DFT results

Crystal & Space group & Case & lab value & Functional & Remark & Result \\
\hline
Al₉NbTi₂ & I4/mmm, #139 & Hf-for-Ti substitution (HfTi), on 1 of 8 sublattice sites & - & hybrid DFT (HSE06) & - & density of states N(E) averaged over approximately EF ± 0.4 eV 0.261 states/eV per atom \\
Rh₄VMg₃ & R3̄m, #166 & - & - & rev-vdW-DF2 & - & density of states N(E) averaged over approximately EF ± 0.2 eV 0.445 states/eV per atom \\
(101̄0)-oriented Fe₃Cr₃GeAs₂ surface & P6̄2m, #189 & 20.4 Å thick film & - & hybrid DFT (HSE06) & doubtful: it includes the strain energy of another functional's geometry & surface energy 0.58 J/m^2 \\
W₅Ta₄Ti & P4/mmm, #123 & - & - & hybrid DFT (HSE06) & doubtful: it includes the strain energy of another functional's geometry & ΔEf -0.03 eV atom⁻¹ \\
(110)-oriented PtIrSc₂ surface & P4/mmm, #123 & 4.5 Å thick film & - & WC & doubtful: it includes the strain energy of another functional's geometry & surface energy 1.55 J/m^2 \\
Pb2SnS3 & Imm2 & (010) surface, 8.8 Å film & - & hybrid DFT (HSE06) & - & ionization potential (IP) 3.94 eV \\
ScLi₂SbS₄ & P2/m, #10 & - & - & TM & - & hole effective mass mh* harmonically averaged over directions 0.303 m₀ \\
(001)-oriented K₂Rb₂OBr₂ surface & I4/mmm, #139 & 8.6 Å thick film & - & MVS & - & CBM depth below vacuum 0.45 eV \\
NiCo₂Fe₁₃ & P4/mmm, #123 & Mn-for-Co substitution (MnCo) (site 1 of 2), on 1 of 4 sublattice sites & - & DFT (r2SCAN) & - & substitution energy E_sub 0.83 eV \\
AgGaOS & P21/c & (110) surface, 9.2 Å film & - & HLE16 & - & ionization potential (IP) 7.31 eV \\
HfScTe₄ & P2/m, #10 & nanosheet, 1L & - & rVV10 & - & density of states N(E) averaged over approximately EF ± 0.2 eV 0.371 states/eV per atom \\
Ti2In5 & P4/mbm & (100) surface, 14.9 Å film & - & v2-sregTM & - & workfunction 3.91 eV \\
Al₅Ni₂Pt₂Ru & P4mm, #99 & Sn-for-Al substitution (SnAl) (site 2 of 5), 4% Sn-doped & - & hybrid DFT (HSE06) & - & density of states N(E) averaged over approximately EF ± 0.4 eV 0.257 states/eV per atom \\
VRe2O8 & P-3m1 & - & - & DFT (r2SCAN) & - & largest atomic spin magnetic moment 2.187 μ_B \\
Sn₂CdPbSe₄ & C2/m, #12 & - & - & DFT-LDA & doubtful: the gap is so narrow that the bands may be inverted & CBM effective mass 0.17 m₀ \\
beta-gallium selenide & - & Ru-for-Ga substitution (RuGa), on 1 of 16 sublattice sites & undoped GaSe (hexagonal, P63/mmc): band gap = 2.09 eV & HSE06+D3(BJ) & - & calculated max. energy gap near EF 0.269 eV; calculated HOMO-LUMO energy gap ΔEHL 0.000 eV \\
KGaPo2 & I4/mcm & (101) surface, 11.0 Å film & - & HISS & doubtful: it includes the strain energy of another functional's geometry & surface energy 0.25 J/m^2 \\
ZnSnS₂ & - & Cu-for-Zn substitution (CuZn) in a sheet, on 1 of 8 sublattice sites & - & DFT (r2SCAN) & doubtful & ionization potential (IP) 5.98 eV \\
ZnCuF₅ & C2/c, #15 & neutral F vacancy defect (VF) (site 1 of 3), supercell size: 28 atoms, reference: pure elements & - & DFT (r2SCAN) & not the ground state & E_f 1.98 eV \\
Al₄Mn₃ & I4/mmm, #139 & Re-for-Mn substitution (ReMn) (8-fold site), on 1 of 15 sublattice sites & - & r²SCAN+rVV10 & doubtful: it includes the strain energy of another functional's geometry & substitution energy E_sub -0.72 eV \\
CrTi3C2N2 & P4mm & neutral Cr vacancy, 32-atom cell & - & PBEsol+DMFT & - & maximum long-time d-shell magnetic moment in the paramagnetic phase 2.360 μ_B; max. d-shell μ_inst 2.749 μ_B \\
YScN2 & R3m & - & - & HISS & - & calculated max. energy gap near EF 1.428 eV; calculated HOMO-LUMO energy gap ΔEHL 1.428 eV \\
SbAsO₃ & P2₁/c, #14 & nanosheet, layer count 3 & - & DFT-LDA & - & CBM depth below vacuum 2.52 eV \\
(0001)-oriented Zr₄Mg₃ surface & P6₃/m, #176 & 12.4 Å thick film & - & r²SCAN+rVV10 & - & surface energy 1.48 J/m^2 \\